DFT results

| Formula | Space group | Functional | Volume [Å³/atom] |
|---|---|---|---|
| Mo2CSi | Imm2 | HSE06 | 12 |